Simulation summary

HSE06 (relaxed in HSE06) gives H interstitial defect in a low-density amorphous InGaZnO4 network (4.75 g cm⁻³) (168-atom supercell, sample 6, EF at the CBM, referenced to ½H2) (remark: a learned potential made the glass; the activation energy is too high, to judge by measurements) an E_f + Em (lowest formation energy, long-range migration barrier), q = +1 of 0.52 eV.